First-principles data

Cs3F9NaPb2 in No. 164; DFT-r2SCAN; nearest-neighbour Pb–F distance: 2.27 Å; nearest-neighbour Na–F distance: 2.32 Å; nearest-neighbour Cs–F distance: 3.18 Å
As2Ba2Sr in No. 164; r2SCAN+rVV10; nearest-neighbour Ba–As distance: 3.22 Å; nearest-neighbour Sr–As distance: 3.46 Å
Ga3Ir2Sc in No. 63; DFT-r2SCAN; nearest-neighbour Ir–Ga distance: 2.50 Å; nearest-neighbour Sc–Ir distance: 2.88 Å
F6MnTl2Zn in No. 225; r2SCAN+U; nearest-neighbour Zn–F distance: 2.05 Å; nearest-neighbour Mn–F distance: 2.13 Å; nearest-neighbour Tl–F distance: 2.96 Å
C26H18Mn4N20O10 in P-1; r2SCAN+rVV10; nearest-neighbour Mn–O distance: 2.02 Å
Cs4O5U in No. 87; DFT-r2SCAN; nearest-neighbour U–O distance: 2.00 Å; nearest-neighbour Cs–O distance: 2.79 Å
Al3MoPd12 in No. 123; DFT-r2SCAN; nearest-neighbour Pd–Al distance: 2.65 Å; nearest-neighbour Mo–Pd distance: 2.73 Å; d_NN(Pd–Pd): 2.73 Å
Cu5Al in C2/m; DFT-r2SCAN; d_NN(Cu–Cu): 2.54 Å; nearest-neighbour Cu–Al distance: 2.56 Å
AlLiOS in No. 26; DFT-r2SCAN; nearest-neighbour Al–O distance: 1.76 Å; nearest-neighbour Li–O distance: 2.13 Å; nearest-neighbour Al–S distance: 2.24 Å
BaNi4Sn12 in No. 204; DFT-r2SCAN; nearest-neighbour Ni–Sn distance: 2.57 Å; nearest-neighbour Ba–Sn distance: 3.53 Å
Au6Cu3Zn2 in No. 2; DFT-r2SCAN; nearest-neighbour Cu–Zn distance: 2.60 Å; nearest-neighbour Cu–Au distance: 2.64 Å; nearest-neighbour Au–Zn distance: 2.68 Å
GaMg2 in No. 189; DFT-r2SCAN; nearest-neighbour Mg–Ga distance: 2.75 Å
Na2S4SnZr in No. 10; DFT-r2SCAN; nearest-neighbour Zr–S distance: 2.56 Å; nearest-neighbour Sn–S distance: 2.80 Å; nearest-neighbour Na–S distance: 2.82 Å
Ba3Pd2Sn7 in No. 65; DFT-r2SCAN; nearest-neighbour Pd–Sn distance: 2.70 Å; nearest-neighbour Ba–Sn distance: 3.44 Å
SrRuIr2Ga4 in R-3m; DFT-r2SCAN; nearest-neighbour Ir–Ga distance: 2.52 Å; nearest-neighbour Ru–Ga distance: 2.52 Å; nearest-neighbour Sr–Ga distance: 3.20 Å
Rb3Sc2Se6U in No. 12; r2SCAN+rVV10; nearest-neighbour Sc–Se distance: 2.76 Å; nearest-neighbour U–Se distance: 2.92 Å; nearest-neighbour Rb–Se distance: 3.31 Å
GaLiRb2Sb2 in No. 72; r2SCAN+rVV10; nearest-neighbour Ga–Sb distance: 2.74 Å; nearest-neighbour Li–Sb distance: 2.94 Å; nearest-neighbour Rb–Sb distance: 3.58 Å
AgHf8Ni3 in No. 123; DFT-r2SCAN; nearest-neighbour Hf–Ni distance: 2.75 Å; nearest-neighbour Hf–Ag distance: 3.00 Å
SbO(PO4) in P212121; DFT-r2SCAN; nearest-neighbour P–O distance: 1.53 Å; nearest-neighbour Sb–O distance: 1.91 Å
Ca2YAg2Al7 in R-3m; DFT-r2SCAN; nearest-neighbour Ag–Al distance: 2.67 Å; d_NN(Al–Al): 2.74 Å; nearest-neighbour Y–Ag distance: 3.21 Å; nearest-neighbour Ca–Al distance: 3.22 Å
C4H14Cl2N2 in No. 14; r2SCAN+rVV10; nearest-neighbour H–N distance: 1.03 Å; nearest-neighbour C–H distance: 1.09 Å; nearest-neighbour H–Cl distance: 2.18 Å
CeCu2LiP2 in No. 164; DFT-r2SCAN; nearest-neighbour Cu–P distance: 2.37 Å; nearest-neighbour Li–Cu distance: 2.55 Å; nearest-neighbour Ce–P distance: 2.97 Å
Cs3KCo2Cl8 in P-3m1; r2SCAN+U+rVV10; nearest-neighbour Co–Cl distance: 2.23 Å; nearest-neighbour K–Cl distance: 2.93 Å; nearest-neighbour Cs–Cl distance: 3.29 Å
Hf4MnO24P6 in No. 148; r2SCAN+U; nearest-neighbour P–O distance: 1.51 Å; nearest-neighbour Hf–O distance: 2.00 Å; nearest-neighbour Mn–O distance: 2.28 Å
BaHPSr in No. 38; r2SCAN+rVV10; nearest-neighbour Sr–H distance: 2.52 Å; nearest-neighbour Ba–H distance: 2.95 Å; nearest-neighbour Sr–P distance: 2.95 Å
CsPu2Cl7 in Cmmm; r2SCAN+U; nearest-neighbour Pu–Cl distance: 2.73 Å; nearest-neighbour Cs–Cl distance: 3.75 Å
HfIn5Rh6 in No. 65; DFT-r2SCAN; nearest-neighbour Hf–Rh distance: 2.77 Å; nearest-neighbour Rh–In distance: 2.77 Å
MnS2 in No. 227; DFT-r2SCAN; nearest-neighbour Mn–S distance: 2.35 Å
Ca2CuP in No. 11; DFT-r2SCAN; nearest-neighbour Cu–P distance: 2.51 Å; nearest-neighbour Ca–Cu distance: 2.93 Å
Mg4Pt2In5 in P2/m; DFT-r2SCAN; nearest-neighbour Mg–Pt distance: 2.67 Å; nearest-neighbour Pt–In distance: 2.77 Å; d_NN(In–In): 3.03 Å
ordered Sr0.5Ca0.5Au2In in No. 166; DFT-r2SCAN; nearest-neighbour Au–In distance: 2.84 Å; nearest-neighbour Ca–Au distance: 3.02 Å; nearest-neighbour Sr–Au distance: 3.29 Å
Ag3Cl4Cs in No. 65; r2SCAN+rVV10; nearest-neighbour Ag–Cl distance: 2.62 Å; nearest-neighbour Cs–Cl distance: 3.42 Å